First-principles data

At the r²SCAN level, ScRuGe (P-62m) shows a charge-current spin polarization P<sub>j</sub> (majority spin positive) of 0.0 %, a minimum plasma energy ħω_p over all directions of 0.66 eV, a maximum directional plasma frequency ω<sub>p</sub>,max of 4.88 eV, a ρλ product of 27.3 10⁻¹⁶ Ω m², a best-axis ρλ product of 9.5 10⁻¹⁶ Ω m² and a resistivity times electron mean free path along the axis where the product is largest of 508.8 10⁻¹⁶ Ω m².

According to r2SCAN+rVV10, SrSn<sub>2</sub> (Cmcm) has a charge-current spin polarization P<sub>j</sub> (majority spin positive) of 0.0 %, an RMS Fermi velocity v<sub>F</sub>,rms of 7.96 10⁵ m/s, a minimum plasma energy ħω_p over all directions of 1.65 eV, a ρλ product of 15.7 10⁻¹⁶ Ω m², a best-axis ρλ product of 9.5 10⁻¹⁶ Ω m² and a resistivity times electron mean free path along the axis where the product is largest of 109.4 10⁻¹⁶ Ω m².

According to r2SCAN+rVV10, ScHf<sub>2</sub>Ru<sub>3</sub>Si<sub>3</sub> (Amm2) has a charge-current spin polarization P<sub>j</sub> (majority spin positive) of 0.0 %, an RMS Fermi velocity v<sub>F</sub>,rms of 5.88 10⁵ m/s, a minimum plasma energy ħω_p over all directions of 1.46 eV, a ρλ product of 20.0 10⁻¹⁶ Ω m², a best-axis ρλ product of 7.7 10⁻¹⁶ Ω m² and a resistivity times electron mean free path along the axis where the product is largest of 117.8 10⁻¹⁶ Ω m².

At the r2SCAN+rVV10 level, NiIr<sub>7</sub> (P-6m2) shows a charge-current spin polarization P<sub>j</sub> (majority spin positive) of 9 %, an RMS Fermi velocity v<sub>F</sub>,rms of 5.32 10⁵ m/s, a minimum plasma energy ħω_p over all directions of 5.34 eV, a ρλ product of 5.3 10⁻¹⁶ Ω m², a best-axis ρλ product of 4.4 10⁻¹⁶ Ω m² and a resistivity times electron mean free path along the axis where the product is largest of 8.7 10⁻¹⁶ Ω m².

According to r²SCAN, Os<sub>2</sub>BeSi (P4/mmm) has a charge-current spin polarization P<sub>j</sub> (majority spin positive) of 0.0 %, a minimum plasma energy ħω_p over all directions of 8.43 eV, a maximum directional plasma frequency ω<sub>p</sub>,max of 8.96 eV, a ρλ product of 5.6 10⁻¹⁶ Ω m², a best-axis ρλ product of 5.4 10⁻¹⁶ Ω m² and a resistivity times electron mean free path along the axis where the product is largest of 6.0 10⁻¹⁶ Ω m².

At the r2SCAN+rVV10 level, PbLaYO2 (C2/m) shows a charge-current spin polarization P<sub>j</sub> (majority spin positive) of 0.0 %, an RMS Fermi velocity v<sub>F</sub>,rms of 5.62 10⁵ m/s, a minimum plasma energy ħω_p over all directions of 0.77 eV, a ρλ product of 33.5 10⁻¹⁶ Ω m², a best-axis ρλ product of 14.4 10⁻¹⁶ Ω m² and a resistivity times electron mean free path along the axis where the product is largest of 172.2 10⁻¹⁶ Ω m².

At the r²SCAN level, Cs<sub>3</sub>Cd<sub>4</sub>As<sub>4</sub> (I4/mmm) shows a charge-current spin polarization P<sub>j</sub> (majority spin positive) of 0.0 %, a minimum plasma energy ħω_p over all directions of 0.28 eV, a maximum directional plasma frequency ω<sub>p</sub>,max of 2.21 eV, a ρλ product of 50.7 10⁻¹⁶ Ω m², a best-axis ρλ product of 34.1 10⁻¹⁶ Ω m² and an RMS Fermi velocity v<sub>F</sub>,rms of 3.23 10⁵ m/s.

According to r2SCAN+rVV10, Hf<sub>2</sub>In<sub>3</sub>CCl<sub>2</sub> (P-3m1) has a charge-current spin polarization P<sub>j</sub> (majority spin positive) of 0.0 %, an RMS Fermi velocity v<sub>F</sub>,rms of 8.46 10⁵ m/s, a minimum plasma energy ħω_p over all directions of 0.34 eV, a ρλ product of 19.8 10⁻¹⁶ Ω m², a best-axis ρλ product of 13.3 10⁻¹⁶ Ω m² and a maximum directional plasma frequency ω<sub>p</sub>,max of 6.08 eV.

According to r²SCAN, Pd2Tl (P63/mmc) has a charge-current spin polarization P<sub>j</sub> (majority spin positive) of 0.0 %.

According to r2SCAN+rVV10, TaMoTe<sub>2</sub> (P-6) has a charge-current spin polarization P<sub>j</sub> (majority spin positive) of 0.0 %, an RMS Fermi velocity v<sub>F</sub>,rms of 2.76 10⁵ m/s, a minimum plasma energy ħω_p over all directions of 0.83 eV, a ρλ product of 34.6 10⁻¹⁶ Ω m², a best-axis ρλ product of 13.7 10⁻¹⁶ Ω m² and a resistivity times electron mean free path along the axis where the product is largest of 144.9 10⁻¹⁶ Ω m².

According to r2SCAN+rVV10, Nb<sub>2</sub>MoAsTe<sub>3</sub> (P2<sub>1</sub>/m) has a charge-current spin polarization P<sub>j</sub> (majority spin positive) of 0.0 %, an RMS Fermi velocity v<sub>F</sub>,rms of 2.59 10⁵ m/s, a minimum plasma energy ħω_p over all directions of 1.59 eV, a ρλ product of 38.7 10⁻¹⁶ Ω m², a best-axis ρλ product of 25.7 10⁻¹⁶ Ω m² and a resistivity times electron mean free path along the axis where the product is largest of 54.7 10⁻¹⁶ Ω m².

At the r²SCAN level, Ba<sub>4</sub>Pd<sub>3</sub>Si<sub>5</sub> (R3) shows a charge-current spin polarization P<sub>j</sub> (majority spin positive) of 0.0 %, a minimum plasma energy ħω_p over all directions of 1.82 eV, a maximum directional plasma frequency ω<sub>p</sub>,max of 1.92 eV, a ρλ product of 43.8 10⁻¹⁶ Ω m², a best-axis ρλ product of 39.9 10⁻¹⁶ Ω m² and a resistivity times electron mean free path along the axis where the product is largest of 46.1 10⁻¹⁶ Ω m².

According to r2SCAN+rVV10, Y<sub>3</sub>Pb<sub>2</sub>Ge<sub>3</sub> (Cmcm) has a charge-current spin polarization P<sub>j</sub> (majority spin positive) of 0.0 %, an RMS Fermi velocity v<sub>F</sub>,rms of 5.24 10⁵ m/s, a minimum plasma energy ħω_p over all directions of 1.75 eV, a ρλ product of 20.7 10⁻¹⁶ Ω m², a best-axis ρλ product of 11.7 10⁻¹⁶ Ω m² and a resistivity times electron mean free path along the axis where the product is largest of 67.3 10⁻¹⁶ Ω m².

According to r²SCAN, Hf<sub>6</sub>FeSb<sub>2</sub> (P-62m) has a charge-current spin polarization P<sub>j</sub> (majority spin positive) of 41 %, a minimum plasma energy ħω_p over all directions of 1.56 eV, a maximum directional plasma frequency ω<sub>p</sub>,max of 4.44 eV, a ρλ product of 20.6 10⁻¹⁶ Ω m², a best-axis ρλ product of 9.2 10⁻¹⁶ Ω m² and a resistivity times electron mean free path along the axis where the product is largest of 53.9 10⁻¹⁶ Ω m².

According to GGA-PBE, Lu<sub>3</sub>Ni<sub>4</sub>Ir<sub>2</sub>B<sub>3</sub> (C2) has a charge-current spin polarization P<sub>j</sub> (majority spin positive) of 0.0 %.

At the r²SCAN level, Ba<sub>3</sub>Ni<sub>4</sub>P<sub>4</sub>H<sub>2</sub> (I4/mmm) shows a charge-current spin polarization P<sub>j</sub> (majority spin positive) of 0.0 %, a minimum plasma energy ħω_p over all directions of 0.73 eV, a maximum directional plasma frequency ω<sub>p</sub>,max of 4.87 eV, a ρλ product of 14.5 10⁻¹⁶ Ω m², a best-axis ρλ product of 9.9 10⁻¹⁶ Ω m² and a resistivity times electron mean free path along the axis where the product is largest of 199.1 10⁻¹⁶ Ω m².

According to r2SCAN+rVV10, Y2C electride (R-3m) has a charge-current spin polarization P<sub>j</sub> (majority spin positive) of -13 %, an RMS Fermi velocity v<sub>F</sub>,rms of 3.65 10⁵ m/s, a minimum plasma energy ħω_p over all directions of 1.70 eV, a ρλ product of 29.3 10⁻¹⁶ Ω m², a best-axis ρλ product of 23.0 10⁻¹⁶ Ω m² and a resistivity times electron mean free path along the axis where the product is largest of 64.2 10⁻¹⁶ Ω m².

At the r²SCAN level, Y<sub>2</sub>Cu<sub>2</sub>I (P-6m2) shows a charge-current spin polarization P<sub>j</sub> (majority spin positive) of 0.0 %.

At the r²SCAN level, LuMo6S8 (R-3) shows a charge-current spin polarization P<sub>j</sub> (majority spin positive) of 0.0 %, a minimum plasma energy ħω_p over all directions of 1.03 eV, a maximum directional plasma frequency ω<sub>p</sub>,max of 2.17 eV, a ρλ product of 46.8 10⁻¹⁶ Ω m², a best-axis ρλ product of 22.5 10⁻¹⁶ Ω m² and a resistivity times electron mean free path along the axis where the product is largest of 101.8 10⁻¹⁶ Ω m².

According to r2SCAN+rVV10, BaCu<sub>6</sub>P<sub>2</sub> (P4/mmm) has a charge-current spin polarization P<sub>j</sub> (majority spin positive) of 0.0 %, an RMS Fermi velocity v<sub>F</sub>,rms of 6.27 10⁵ m/s, a minimum plasma energy ħω_p over all directions of 3.70 eV, a ρλ product of 17.1 10⁻¹⁶ Ω m², a best-axis ρλ product of 15.0 10⁻¹⁶ Ω m² and a resistivity times electron mean free path along the axis where the product is largest of 23.5 10⁻¹⁶ Ω m².

At the r2SCAN+rVV10 level, Y<sub>4</sub>CI<sub>5</sub> (C2/m) shows a charge-current spin polarization P<sub>j</sub> (majority spin positive) of 0.0 %, an RMS Fermi velocity v<sub>F</sub>,rms of 2.54 10⁵ m/s, a minimum plasma energy ħω_p over all directions of 0.43 eV, a ρλ product of 56.8 10⁻¹⁶ Ω m², a best-axis ρλ product of 26.9 10⁻¹⁶ Ω m² and a resistivity times electron mean free path along the axis where the product is largest of 406.1 10⁻¹⁶ Ω m².

According to r2SCAN+rVV10, Ba<sub>4</sub>CdSn<sub>6</sub> (P-6m2) has a charge-current spin polarization P<sub>j</sub> (majority spin positive) of 0.0 % and a plasma frequency ratio (largest/intermediate) of 3.4.

At the r²SCAN level, Pd<sub>2</sub>Te (Cmcm) shows a charge-current spin polarization P<sub>j</sub> (majority spin positive) of 0.0 %, a minimum plasma energy ħω_p over all directions of 3.65 eV, a maximum directional plasma frequency ω<sub>p</sub>,max of 4.86 eV, a ρλ product of 14.4 10⁻¹⁶ Ω m², a best-axis ρλ product of 10.6 10⁻¹⁶ Ω m² and a resistivity times electron mean free path along the axis where the product is largest of 18.0 10⁻¹⁶ Ω m².

According to r²SCAN, MoReGa<sub>5</sub>Ge (Cmmm) has a charge-current spin polarization P<sub>j</sub> (majority spin positive) of 0.0 %.